DFT results

With DFT-r2SCAN, we obtain for the trigonal B3BeSSc3(10-13) surface [P3m1] a surface energy of 1.62 J/m2.
Calculations on the cubic F2Mg(111) surface [Pa-3] with DFT-r2SCAN yield a surface energy of 0.70 J/m2.
With DFT-r2SCAN, we obtain for the orthorhombic AgIr3O8(201) surface [Cmmm] a surface energy of 1.25 J/m2.
With DFT-r2SCAN, we obtain for the (100) surface of BaLaTi2O5N [Pmc21] a surface energy of 0.93 J/m2.
With r2SCAN+rVV10, we obtain for the (001) surface of CsNaY3(O2)F9 [Amm2] a surface energy of 0.55 J/m2.
Calculations on the rhombohedral Gd2O3(11-20) surface [R-3c] with DFT-r2SCAN yield a surface energy of 1.26 J/m2.
With DFT-r2SCAN, we obtain for the (101) surface of V2Mn5Co2Ga3 [I4mm] a surface energy of 2.03 J/m2.
With r2SCAN+rVV10, we obtain for the tetragonal In5SbTe4(112) surface [I4/mmm] a surface energy of 0.43 J/m2.
With DFT-r2SCAN, we obtain for the rhombohedral B2CoO6Sc(10-17) surface [R-3] (spin polarization neglected) (remark: may be polar) a surface energy of 1.81 J/m2.
With DFT-r2SCAN, we obtain for the (10-14) surface of Hf3B2C2 [R-3m] a surface energy of 2.67 J/m2.
With r2SCAN+D4, we obtain for the (01-11) surface of GaAlSi2Se2 [P-3m1] a surface energy of 0.98 J/m2.
Calculations on the (001) surface of Sr3La2Te10 [I4/mmm] with r2SCAN+rVV10 yield a surface energy of 0.35 J/m2.
Calculations on the (010) surface of Rb2K4O [P21/m] with DFT-r2SCAN yield a surface energy of 0.10 J/m2.
Calculations on the rhombohedral Al2AsGe4Y3Zn2(01-18) surface [R3m] with DFT-r2SCAN yield a surface energy of 0.73 J/m2.
With DFT-r2SCAN, we obtain for the cubic Fr2Mg2O12S3(111) surface [P2_13] a surface energy of 0.47 J/m2.
Calculations on the monoclinic ordered Cs2TeSe1.5S0.5(211) surface [Pm] with r2SCAN+rVV10 yield a surface energy of 0.29 J/m2.